Computed values

- amorphous Fe76Zr8B16 (at.%): r2SCAN (remark: a learned potential made the glass) ρ 7.294 g/cm³, average coordination number Z 12.1, average bond length 2.545 angstrom, energy of formation 0.0300 eV per atom
- amorphous Ge26Te40Se34 (at.%): r²SCAN+rVV10 (remark: a learned potential made the glass) ρ 4.841 g/cm³, elastic modulus 17.2 GPa, average coordination number Z 2.55, average bond length 2.526 angstrom, energy of formation -0.0688 eV per atom